Computed values

* BiLiSr (Pnma), absolute temperature 600 K: r2SCAN+rVV10 phononic part of the thermal conductivity 1.2 W/(m·K), isotopically pure κph 1.2 W/(m·K), phonon thermal conductivity for a grain size of 100 nm 1.0 W/(m·K), lattice component of thermal diffusivity 0.83 mm²/s, ρc_v 1.43 MJ/(m³ K), heat-capacity-weighted anharmonic linewidth (% of frequency) 5.5
* Sr3CoInO6 (R-3c): r2SCAN+U ε(0) 12
* Ca5SSe4 (Immm): r2SCAN+rVV10 and r2SCAN hole Fröhlich coupling constant 1.65, binding energy of the hole polaron 59 meV, effective mass of the hole polaron 0.82 m₀, average LO phonon energy 35 meV
* Al2Ca4MgO14Si3 (P1), hole-type charge carriers: HSE06 + spin-orbit coupling (remark: The holes are so heavy that they may hop rather than move in bands, which the calculation assumes) thermoelectric power (TEP) at 900 K with doping of 1e+18 per cubic centimetre 761 μV/K, thermoelectric power (TEP) at 900 K with doping of 1e+19 per cubic centimetre 563 μV/K, thermoelectric power (TEP) at 900 K with doping of 1e+20 per cubic centimetre 364 μV/K, thermoelectric power (TEP) at 900 K with doping of 1e+21 per cubic centimetre 160 μV/K